DFT results

gas-phase dissociation GaMeI2⁻ → GaMeI⁻ + I / ωB97M-V//ωB97X-D3(BJ) (remark: not checked against measurements) / dissociation energy at 0 K: 2.32 eV